Computed values

Q: What does r2SCAN with semicore states give for an In atom (bonded to 5 O at 2.06 to 2.23 Å) in amorphous InGaZnO4 of low density (5.53 g/cm³) (defect-free, quenched sample 2) (remark: such values missed their lab check, which had only other elements; a learned potential made the glass)?
A: The ¹¹⁵In nuclear quadrupole coupling constant (C_Q) is 328 MHz.

Q: What does LC-ωPBE-D3(BJ)/SMD//B3LYP-D4 give for the rupture of the Si–Br bond in SiH₃-Br by hydrolysis in aqueous medium with HF as promoter (extra explicit waters: 3, etchant: 1 M, mechanism: associative) (remark: this method missed its lab check; rough, as its top isn't a saddle)?
A: The Gibbs free energy barrier at 25 °C (largest rise from the reactants or any preceding minimum, including off-path minima) is 32.0 kJ/mol and the common logarithm of the transition-state theory (TST) rate per bond per second in 1 molar etchant at 25 °C is 7.2.

Q: What does CCSD(T)//ωB97X-D3(BJ) give for the gas-phase dissociative ionization e⁻ + SnMeCl3 → SnMeCl2⁺ + Cl + 2 e⁻ (remark: not checked against measurements)?
A: The minimum energy thermochemically required for the reaction at 0 K is 11.59 eV.

Task: estimate the dielectric-dependent range-separated hybrid r2SCAN result for Cl_Se defect in a free-standing 2H-WSe₂ monolayer (remark: such values missed their lab check).
Answer: (+/0) CTL above the VBM 1.60 eV, (+/0) CTL below the CBM 0.98 eV, position of the +1/0 defect transition level relative to E_vac -4.17 eV, (0/-) CTL above the VBM 2.28 eV, (0/-) CTL below the CBM 0.30 eV and position of the 0/-1 defect transition level relative to E_vac -3.49 eV

Task: estimate the transition-state theory on PBE0-D3(BJ) result for the gas-phase reaction Ta(nPr)F4 → TaHF4 + propene (remark: not checked against measurements; the saddle lies below the separated products).
Answer: log10 k_uni (s⁻¹) in the high-pressure limit at 200 °C -1.9, log10 k_uni (s⁻¹) in the high-pressure limit at 300 °C 0.7 and log10 k_uni (s⁻¹) in the high-pressure limit at 400 °C 2.5

Task: estimate the r2SCAN ΔSCF on r2SCAN+rVV10 geometries result for a Ti atom (in C8H25N4Ti, which has no bond to the surface; bonded to 4 N) of reacted Ti(NMe2)4 (turned into C8H25N4Ti (with H from the slab, with no bond to the surface)) on Ru(0001), with a full layer of H in fcc hollows (coverage 0.99 per nm²) (remark: not checked against measurements; other products may be lower; less sure for a transition metal in a compound).
Answer: initial-state part of the Ti 2p3/2 shift (relative to Ti bonded to 4 N in gaseous Ti(NMe2)4, after adding the adsorbate-free surface's work function) 2.93 eV

Task: estimate the r²SCAN result for a Ga atom (bonded to 4 O at 1.82 to 1.88 Å) in amorphous mixed oxide of indium, gallium and zinc in the atomic proportions 4:2:3 (pristine structure from quench run 4) (remark: such values missed their lab check; a learned potential made the glass).
Answer: ⁷¹Ga quadrupolar coupling constant C_Q -14.1 MHz and quadrupole asymmetry parameter η 0.58

Q: What does HISS give for a Si dangling bond (backed by three Si, a centre of the Pb family) near the interface of Si₀.₇₅Ge₀.₂₅(110)/SiO₂ interface with Si₀.₇₅Ge₀.₂₅ pseudomorphically strained to Si (0.8 Å into the Si0.75Ge0.25 from interface 2, Fermi level at the VBM of Si0.75Ge0.25, against H2 molecules) (remark: one site in one model; not checked against measurements)?
A: The formation energy of the defect in charge state +1 relative to the same site passivated by hydrogen is 1.14 eV, the formation energy of the defect in charge state 0 relative to the same site passivated by hydrogen is 1.16 eV and the formation energy of the defect in charge state -1 relative to the same site passivated by hydrogen is 2.33 eV.

Task: estimate the HSE06 ΔSCF on r2SCAN+rVV10 geometries result for an N atom (bonded to 2 C and Si, and to Al of the surface; one of 2 alike) of intact adsorbed SiH(NMe2)3 on AlN(101̄0) (clean surface) (θ = 1.08 nm⁻²) (remark: not checked against measurements; at best metastable, as a reacted form is lower).
Answer: ΔE_B(N 1s) relative to gas-phase 3DMAS (N bound to 2 C and Si) 1.72 eV

Task: estimate the optB88-vdW//rev-vdW-DF2 result for SiH₂Cl adsorbed on the mixed cobalt/silicon-terminated (100) face of CoSi already covered with 8.5 chlorine atoms per square nanometer (A = 1.17 nm²) (remark: the same calculation in rev-vdW-DF2 missed its lab check on clean surfaces; the surface itself rearranges; the layer rearranges into a higher form than its reference, and a lower one may exist).
Answer: formation energy relative to SiH₄(g), HCl(g) and H₂(g) -0.41 eV and weakening of adsorption relative to the clean surface (positive if weaker) 1.71 eV

Task: estimate the r2SCAN ΔSCF on r2SCAN+rVV10 geometries result for a Si atom (bonded to H and 3 C) of intact adsorbed SiHMe3 on (1̄11)-oriented monoclinic HfO₂ after surface hydroxylation (2.3 × 10¹⁴ terminal and 2.3 × 10¹⁴ bridging OH groups/cm²) (θ = 0.76 nm⁻²) (remark: not checked against measurements).
Answer: core-level Si 2p3/2 binding-energy shift (relative to Si bonded to H and 3 C in gaseous SiHMe3) -0.19 eV, initial-state part of the Si 2p3/2 shift (relative to Si bonded to H and 3 C in gaseous SiHMe3) 1.01 eV and final-state (screening) part of the Si 2p3/2 shift (relative to Si bonded to H and 3 C in gaseous SiHMe3) -1.20 eV

Q: What does r²SCAN give for a Nb-for-Ga substitution (Nb_Ga) in beta-Ga₂O₃ (#12) (lowest-energy structure taken separately for each charge) (remark: not checked against measurements)?
A: The Ω_rel for q = +2 with E_F at the valence-band maximum is 5.7 Å3, the defect relaxation volume in charge state +2 at E_F = E_CBM is 20.1 Å3, the slope of defect formation energy vs. (001) biaxial tensile strain, charge state +2, Fermi level at VBM is -73 meV/% and the dE_f/dε (uniaxial stress ∥ [100], tensile ε > 0, q = +2, E_F = E_VBM) is 9 meV/%.